{"formula": "Si-N cleavage reaction in the SiN_x wet etch by aqueous HF (model cluster SiF3-NHSiF3)", "case": "3 extra explicit H2O, [etchant] = 1 M, associative pathway", "xc": "r2SCAN-D4/SMD//B3LYP-D4", "remark": "this method missed its lab check", "G(TS4) − G(separated reactants) for Si–N cleavage with H transfer at 25 °C [kJ/mol]": -24.4, "ΔG of the product complex vs. separated reactants (25 °C) [kJ/mol]": -46.2}
{"formula": "aqueous etch step in which water breaks the Si-O bond of the Al-silicate cluster SiF3-OAl(OH)2(H2O) with the aid of H3PO4", "case": "3 extra explicit H2O, [etchant] = 1 M, associative pathway", "xc": "ωB97M-V/SMD//B3LYP-D4", "remark": "this method missed its lab check; includes the metal's uptake of water; the metal may hold too few waters; forms with a further bridge, which can be much lower, were left out", "relative Gibbs energy of TS4 (Si-O bond breaking, 25 °C, separated reactants set to zero) [kJ/mol]": 9.1, "ΔG of the product complex vs. separated reactants (25 °C) [kJ/mol]": -34.8}